{"formula": "H-covered Ge(111)", "case": "reaction SiH2(g) + H* → SiH3* (insertion in a surface bond) at a surface Ge atom, 1.25 nm² cell", "xc": "r2SCAN+rVV10", "d(Si-Ge) of the new bond, product [Å]": 2.38, "d(Si-H) of the new bond, product [Å]": 1.49}